With DFT-PBE, we obtain for Pd2Ni2GeSi3 [Pm] (remark: doubtful: it includes the strain energy of another functional's geometry) an E_form of -0.4 eV/atom. Calculations on Mg2Cu3O5 [R3m] with rSCAN (remark: doubtful: it includes the strain energy of another functional's geometry) yield an E_form of -1.5 eV/atom.